Calculated properties

| compound | method | remark | result |
|---|---|---|---|
| conversion of adsorbed TaCl₅ and adsorbed AlI₂ into adsorbed TaCl₄ and adsorbed AlClI₂ on Al-terminated Al₃Ta(110) | harmonic transition-state theory on rev-vdW-DF2 | this method missed its lab check on barriers; the program warned about an electronic state | log₁₀(k_−1/s⁻¹), reverse step, per site with θ = 1 for each reacting adsorbate, T = 300 °C -0.4 |
| reaction Rh(C2H4)2(Cp)* → Rh(C2H4)2* + (Cp)* on Al/Rh-terminated RhAl(110) | harmonic transition-state theory on RPBE//rev-vdW-DF2 | the saddle is mainly another motion than the bond's breaking | log₁₀(k_−1/s⁻¹), reverse step, per site with θ = 1 for each reacting adsorbate, T = 300 °C -7.0; log10 of the reactive sticking coefficient at 300 °C -19.5 |
| bond scission of adsorbed CH₃CHCH that gives CH₃CCH* and H* on molybdenum (110) | harmonic transition-state theory on optB88-vdW//rev-vdW-DF2 | the same calculation in rev-vdW-DF2 missed its lab check on barriers; no saddle, as the path falls straight to the products | log₁₀(k_−1/s⁻¹), reverse step, per site with θ = 1 for each reacting adsorbate, T = 300 °C 2.5 |
| CH₂C* → CH₂* + C* on Si-terminated PtSi(011) (b < a < c setting) | harmonic transition-state theory on r2SCAN+rVV10//rev-vdW-DF2 | the same calculation in rev-vdW-DF2 missed its lab check on barriers | log₁₀(k_−1/s⁻¹), reverse step, per site with θ = 1 for each reacting adsorbate, T = 300 °C 3.5 |